Calculated properties

Bi6CaSr [P4/mmm, no. 123], Cd on the Bi site (next to 8 Bi and 4 Sr), 1 out of 24; LAK (remark: doubtful: it includes the strain energy of another functional's geometry); substitution energy: -0.12 eV
GePd2Sc2 [C2/c, no. 15], Au on the Pd site, 1 out of 12; SevenNet-0 (machine-learned potential); substitution energy: 0.38 eV
HgS [P42/mnm, no. 136], Au on the Hg site, 1 out of 16; vdW-DF-C09; substitution energy: 1.66 eV
AlPd [P213, no. 198], Ni on the Pd site, 1 out of 16; AM05 (remark: doubtful: it includes the strain energy of another functional's geometry); substitution energy: 0.69 eV
Au4BaLa [I-4m2, no. 119], Zn on the Au site (site 1 of 2), 1 out of 20; GGA-PBEsol; substitution energy: 0.16 eV
BaS2 [C2/c, no. 15], Se on the S site, 1 out of 16; GGA-PBEsol; substitution energy: 0.21 eV
Al3LaPd2 [P6/mmm, no. 191], Li on the Pd site, 1 out of 12; MACE-MPA-0 (machine-learned potential); substitution energy: 1.39 eV
CuO4Ru [Pnc2, no. 30], Ti on the Ru site, 1 out of 4; GGA-PBEsol (remark: doubtful); substitution energy: -4.68 eV
As2Hf6Mn [P-62m, no. 189], P on the As site, 1 out of 6; HSE06 hybrid DFT; substitution energy: -0.24 eV
AuLa2Ni4Sb3 [P-4m2, no. 115], Hg on the Au site, 1 out of 4; WC (remark: doubtful: it includes the strain energy of another functional's geometry); substitution energy: 0.10 eV
PtSSe, Br substituting for Se in a sheet, 1 in 12; GGA-PBEsol; substitution energy: 0.91 eV
GeO8Zr3 [I-42m, no. 121], Na on the Zr site (8-fold site), 1 out of 6; mBEEF (remark: doubtful: it includes the strain energy of another functional's geometry); substitution energy: 12.01 eV
L12 TiPt3 [Pm-3m], As substituting for Pt, 1 in 24; r2SCAN meta-GGA; substitution energy: 2.68 eV
Cd3I3P [Pm, no. 6], As on the P site, 1 out of 4; r2SCAN meta-GGA; substitution energy: -0.04 eV
Rh3V [Pm-3m, no. 221], Si on the vanadium site, 1 out of 8; r2SCAN+SOC (remark: doubtful: it includes the strain energy of another functional's geometry); substitution energy: -0.10 eV
Ge2Mn3Sn [P6/mmm, no. 191], Pb on the Sn site, 1 out of 6; PET-OMat-S (machine-learned potential); substitution energy: 0.70 eV